DFT results

compound	space group	system	theory	remark	result
Al	Fm3̄m, cubic	interstitial oxygen at a coherent (111) twin boundary	r2SCAN (VASP)	not checked against measurements	E_seg at the most favorable fault site, negative for attraction to the fault -0.012 eV
Ru	P6₃/mmc, hexagonal	As substituting for Ru at the (101̄1) coherent twin boundary	PBEsol on r2SCAN geometries	not checked against measurements	segregation energy E_seg at the fault-plane site with the smaller atomic volume, negative if segregation is favourable -0.824 eV
ZnO	P6₃mc, hexagonal	Zn-site Al at the (112̄0) prism-plane stacking fault, R = 1/2[11̄01], q = +1	r2SCAN	not checked against measurements	ΔE_seg (site adjacent to the fault plane, nearest position, negative = segregation favored) 0.085 eV; segregation energy at the lowest-energy site near the fault (negative = bound) -0.110 eV
GaAs	F4̄3m, cubic	Te substituting for As at the (111) coherent twin boundary, rotation-type twin, total supercell charge +1	HSE06 on r2SCAN geometries (VASP)	not checked against measurements; uncertain by about 0.005 eV from the potential step across the fault	dopant segregation energy at the site closest to the fault plane, taken from the side of the polar fault with the lower dopant energy, negative values meaning segregation is favored -0.030 eV